Simulation summary

At the DFT (r2SCAN) level, LaAuOS (Cmme) (at 600 K) shows a median speed of heat-carrying phonons along the highest-κ direction of 1.5 km s⁻¹ and a median lifetime of heat-carrying phonons along the direction of highest thermal conductivity of 3.4 ps. At the DFT (r2SCAN) level, CaIn₂O₄ (Pnma) (T/K = 300) shows a median group speed of heat-carrying modes in the direction of poorest heat conduction of 2.2 km s⁻¹ and a median relaxation time of heat-carrying phonons along the lowest-κ direction of 6.4 ps. At the DFT (r2SCAN) level, InVO4 (Pnc2) (at 300 K) shows a median speed of heat-carrying phonons along the highest-κ direction of 2.8 km s⁻¹ and a median lifetime of heat-carrying phonons along the direction of highest thermal conductivity of 7.2 ps. According to r2SCAN+rVV10, GeO (Pca21) (at 300 K) has a median speed of heat-carrying phonons along the highest-κ direction of 2.2 km s⁻¹ and a median lifetime of heat-carrying phonons along the direction of highest thermal conductivity of 30 ps. At the r2SCAN+rVV10 level, In2TeSe (P-6m2) (at 300 K) shows a median group speed of heat-carrying modes in the direction of poorest heat conduction of 0.89 km s⁻¹ and a median relaxation time of heat-carrying phonons along the lowest-κ direction of 76 ps. At the r2SCAN+rVV10 level, LiAlP2S6 (C2/c) (at 600 K) shows a median group speed of heat-carrying modes in the direction of poorest heat conduction of 2.0 km s⁻¹ and a median relaxation time of heat-carrying phonons along the lowest-κ direction of 12 ps. According to r2SCAN+rVV10, orthorhombic GeS2 (Fdd2) (at 600 K) has a median group speed of heat-carrying modes in the direction of poorest heat conduction of 1.0 km s⁻¹ and a median relaxation time of heat-carrying phonons along the lowest-κ direction of 2.0 ps. At the r2SCAN+U level, CoB₂O₄ (C2/c) (T/K = 600) shows a median group speed of heat-carrying modes in the direction of poorest heat conduction of 3.3 km s⁻¹ and a median relaxation time of heat-carrying phonons along the lowest-κ direction of 3.9 ps. At the DFT (r2SCAN) level, Ba2WO5 (Pnma) (at 300 K) shows a median speed of heat-carrying phonons along the highest-κ direction of 1.7 km s⁻¹ and a median lifetime of heat-carrying phonons along the direction of highest thermal conductivity of 2.2 ps. At the r2SCAN+rVV10 level, CrPSe₄ (C2/m) (T/K = 300) shows a median group speed of heat-carrying modes in the direction of poorest heat conduction of 1.2 km s⁻¹ and a median relaxation time of heat-carrying phonons along the lowest-κ direction of 52 ps. According to DFT (r2SCAN), BaVS3 (Cc) (at 600 K) has a median group speed of heat-carrying modes in the direction of poorest heat conduction of 1.5 km s⁻¹ and a median relaxation time of heat-carrying phonons along the lowest-κ direction of 3.7 ps. At the r2SCAN+rVV10 level, orthorhombic V₂O₅ (Pmmn) (T/K = 600) shows a median speed of heat-carrying phonons along the highest-κ direction of 3.1 km s⁻¹ and a median lifetime of heat-carrying phonons along the direction of highest thermal conductivity of 1.6 ps. At the DFT (r2SCAN) level, CaAs2O6 (P63/mcm) (at 600 K) shows a median speed of heat-carrying phonons along the highest-κ direction of 3.3 km s⁻¹ and a median lifetime of heat-carrying phonons along the direction of highest thermal conductivity of 5.2 ps. According to DFT (r2SCAN), BaAuO₂ (C2/m) (T/K = 300) has a median speed of heat-carrying phonons along the highest-κ direction of 1.6 km s⁻¹ and a median lifetime of heat-carrying phonons along the direction of highest thermal conductivity of 6.0 ps. At the r2SCAN+rVV10 level, NiPS₃ (R3̄) (T/K = 300) shows a median group speed of heat-carrying modes in the direction of poorest heat conduction of 2.0 km s⁻¹ and a median relaxation time of heat-carrying phonons along the lowest-κ direction of 38 ps. According to r2SCAN+rVV10, RbAgThSe₃ (Cmcm) (T/K = 300) has a median speed of heat-carrying phonons along the highest-κ direction of 1.3 km s⁻¹ and a median lifetime of heat-carrying phonons along the direction of highest thermal conductivity of 13 ps.